MoRu2Ni (P4/mmm) by HSE12 => volume 12.9 Å³/atom